Simulation summary

With HISS, we obtain for an O vacancy with added N near the interface of SiO₂ on the polar faces of 4H-SiC (in a-SiO₂ 0.7 Å from interface 2, the C-face 4H-SiC(0001̄)/a-SiO₂ interface) (remark: one site in one model; not checked against measurements) a defect passivation energy (products minus reactants) for a molecular N₂ reservoir, with E_F midway between the VBM and CBM of 4H-SiC of 0.33 eV and a passivation reaction energy (negative if exothermic) from NH₃, releasing 3/2 H₂, Fermi level at mid-gap of 4H-SiC of 1.56 eV. Calculations on an O vacancy with added N near the interface of SiO2 on the polar faces of GaN (0.7 Å into the amorphous SiO2 from interface 1, the Ga face, (0001), of GaN against SiO2) with HISS (remark: one site in one model; not checked against measurements) yield a ΔE(passivation) with N₂ molecules as the source or sink of atoms, for ε_F at midgap in GaN (negative values exothermic) of 0.01 eV and a passivation reaction energy (negative if exothermic) from NH₃, releasing 3/2 H₂, Fermi level at mid-gap of GaN of 1.24 eV. With r²SCAN, we obtain for an As vacancy with added N near the interface of Al2O3 on Ga-terminated GaAs(001) (1.7 Å into the GaAs from interface 1, the upper cation-terminated (001) face of GaAs against Al2O3) (remark: one site in one model; the defect moves or rebonds away from this site; includes a wider rearrangement of the stack; a lower state of another sort isn't counted; not checked against measurements) a ΔE(passivation) with N₂ molecules as the source or sink of atoms, for ε_F at midgap in GaAs (negative values exothermic) of -0.83 eV and a passivation reaction energy (negative if exothermic) from NH₃, releasing 3/2 H₂, Fermi level at mid-gap of GaAs of 0.16 eV. With HISS, we obtain for a normal Si–Si bond carrying an added N atom close to the Si(001)/SiO₂ interface (within non-crystalline SiO₂, 0.2 Å from interface no. 2) (remark: one site in one model; the defect moves or rebonds away from this site; not checked against measurements) a passivation reaction energy referenced to molecular N₂ (E_F at Si mid-gap, negative = exothermic) of -0.41 eV and an energy of passivation by NH₃ with elimination of 3/2 H₂ (E_F midway between the Si VBM and CBM, negative if exothermic) of 0.82 eV. With HSE06, we obtain for an O vacancy with added N near the interface of amorphous HfO2 on amorphous In3GaZn2O8 (0.5 Å into the amorphous In3GaZn2O8 from interface 2) (remark: one site in one model; the defect moves or rebonds away from this site; a lower structure may be missing; not checked against measurements) a reaction energy of passivation with N₂ as the atomic reservoir, E_F at midgap of amorphous In₃GaZn₂O₈ (negative if exothermic) of 1.86 eV and an E_reaction (passivation by NH₃, −3/2 H₂) at E_F = E_midgap of a-In₃GaZn₂O₈, negative for exothermic of 2.97 eV. With r²SCAN, we obtain for an O vacancy with added N near the interface of monoclinic HfO₂(001) on amorphous SiO₂ (at a depth of 0.8 Å in monoclinic HfO₂ from interface 2) (remark: one site in one model; a lower state of another sort isn't counted; not checked against measurements) a passivation reaction energy (negative if exothermic) exchanging atoms with N2 molecules (Fermi level at mid-gap of monoclinic HfO2) of 0.10 eV and a passivation reaction energy (negative if exothermic) from NH3, releasing 3/2 H2 (Fermi level at mid-gap of monoclinic HfO2) of 1.09 eV.